Calculated properties

Hf0.5Zr0.5O2 (polar orthorhombic Pca2₁) doped with Be on 3.12% of the cation sublattice and charge-balanced by vacancies on 1.56% of O sites ((001) film, 0% biaxial strain, one Zr16Hf15BeO63 SQS, lowest-barrier unconstrained switching path found, 32 f.u.) was studied in HSE06 on r2SCAN+rVV10 geometries, where its theoretical bandgap (at the transition state) equals 5.5 eV.
Ge(111), with one H on each top Ge atom, after replacing 0.8 H per nm² by F (1.25 nm² cell) was studied in RPBE//r2SCAN+rVV10 (remark: r2SCAN+rVV10 missed its lab check on level shifts), where its ΔV_vac relative to the unmodified surface, referenced to the bulk-like potential in the slab interior equals 0.29 eV.
Within DD-PBE0 on HSE06 geometries, Ga on Mg's site next to Na on Mg's site in MgO (Fm-3m) (charge -1, spin 1/2, about C2v symmetry, nucleus: O with 4 Mg at 2.02 to 2.12 Å, 1 Ga at 2.09 Å and 1 Na at 2.23 Å, 2.09 Å from the atom with the most spin, mean of 2 alike) (remark: this charge is never the stable one) is found to have an isotropic part of the ¹⁷O hyperfine tensor of -116 MHz, a uniaxial hyperfine constant b of the oxygen-17 nucleus (A∥ = a + 2b) of -11.3 MHz, a ¹⁷O quadrupolar coupling constant C_Q of -2.24 MHz and a local spin population from Voronoi analysis of 0.074 electrons.
Within binary-encounter-Bethe (BEB) theory on G0W0 levels//ωB97X-D3(BJ), gaseous Rh(SiH3) (name: (silyl)rhodium) (remark: not checked against measurements) is found to have an electron-impact ionisation rate coefficient for Maxwellian electrons at kT = 2 eV of 7.7e-16 m³/s, an electron-impact ionisation rate coefficient for Maxwellian electrons at kT = 3 eV of 5e-15 m³/s, an electron-impact ionisation rate coefficient for Maxwellian electrons at kT = 5 eV of 2.6e-14 m³/s and an electron-impact ionisation rate coefficient for Maxwellian electrons at kT = 10 eV of 1.1e-13 m³/s.